First-principles data

the reaction CH3OH* → CH3O* + H* on Rh(211) precovered with 9.4 CO per nm², 1.07 nm² cell by rev-vdW-DF2 (remark: this method missed its lab check on clean surfaces' barriers; the layer rearranges into a higher form than its reference, and a lower one may exist) → reaction barrier measured from the adsorbed reactant 0.89 eV, transition-state energy relative to the separately adsorbed products 0.65 eV, ΔΔE_TS (covered − clean, each vs. gas phase) 0.44 eV
the reaction cyclo[C(CH2CO)CHCHCHCH]* → cyclo[C(CH2C)CHCHCHCH]* + O* on Ir(100) by RPBE//rev-vdW-DF2 → reaction barrier measured from the adsorbed reactant 0.98 eV
the reaction SiH2Cl2* → SiHCl2* + H* on Si-terminated C54-TiSi2(111) precovered with 1.7 C6H6 per nm², 1.82 nm² cell by r2SCAN+rVV10//rev-vdW-DF2 (remark: the same calculation in rev-vdW-DF2 missed its lab check on clean surfaces' barriers; it may split as it lands) → reaction barrier measured from the adsorbed reactant 0.11 eV
the reaction HCOOH* → COOH* + H* on Mo(110) precovered with 1.1 PhMe per nm², 1.75 nm² cell by RPBE//rev-vdW-DF2 (remark: the barrier may be too high, as the path starts above the reactants' lowest state) → reaction barrier measured from the adsorbed reactant 0.22 eV, transition-state energy relative to the separately adsorbed products 0.74 eV
surface reaction (CH3)3CNH2_ads → CH3C(CH2)(CH3)NH2_ads + H_ads on Ru(0001) with 5.9 × 10¹⁴ cm⁻² of preadsorbed CH3, 1.02 nm² cell by r2SCAN+rVV10//rev-vdW-DF2 (remark: the same calculation in rev-vdW-DF2 missed its lab check on clean surfaces' barriers) → reaction barrier measured from the adsorbed reactant 0.72 eV, ΔΔE_TS (covered − clean, each vs. gas phase) 0.97 eV